r²SCAN gives BaTeI (Immm) (remark: without LO-TO splitting) a highest optical phonon frequency at Γ of 187 cm⁻¹.